* La₂Se₂S [Cmc2₁]: r²SCAN+rVV10 first-order pressure coefficient of the electronic gap -34.4 meV/GPa, calculated ∂Eg/∂(ln V) 2.07 eV, calculated slope of the minimum direct gap vs. ln(V/V0) 3.10 eV, incompressibility K 60.3 GPa